First-principles data

crystal & symmetry & system & functional & remark & result \\
\hline
In2GeTe & I-42d & - & MS-PBEl & - & computed highest occupied to lowest unoccupied eigenvalue gap 0.000 eV \\
Zn2VO4 & No. 12 & (100) surface, film thickness 10.2 Å & PET-OMat-S (machine-learned potential) & - & surface energy per unit area 0.46 J m-2 \\
Au4Cu2Zn3 & No. 12 & - & PET-OMAD-S (machine-learned potential) & - & compression modulus 140 GPa \\
Y6MnAs2 & No. 189 & (10-10) surface, film thickness 13.5 Å & MACE-MPA-0 (machine-learned potential) & - & surface energy per unit area 0.75 J m-2 \\
MgCoO3 & No. 148 & (10-11) surface, film thickness 8.1 Å & PBEsol & - & highest spin magnetic moment among all atomic sites 1.867 μB \\
CaMn4Al8 & No. 139 & - & r2SCAN+rVV10 & not the ground state; doubtful & DOS within ~0.4 eV of EF 0.646 states/eV per atom \\
Sn5SiGe6 & P1 & neutral Sn vacancy (next to 1 Ge and 3 Sn), 24-atom cell & LDA & - & DOS within ~0.4 eV of EF 0.276 states/eV per atom \\
Cs2PtIClBr2 & Pm & - & r2SCAN & - & formation enthalpy -1.44 eV per atom \\
Ta8Rh & No. 139 & - & r2SCAN & - & DOS within ~0.2 eV of EF 0.840 states/eV per atom \\
Ni3Si & No. 221 & (311) surface, film thickness 6.3 Å & r2SCAN & - & DOS within ~0.2 eV of EF 0.902 states/eV per atom \\
MoIr3 & P63/mmc & Lu substituting for Mo, 1 in 6 & r2SCAN & - & DOS within ~0.4 eV of EF 0.522 states/eV per atom \\
Ta2Fe3Co & P63/mmc & (10-10) surface, 12.2 Å film & PBEsol & - & surface energy per unit area 3.30 J m-2 \\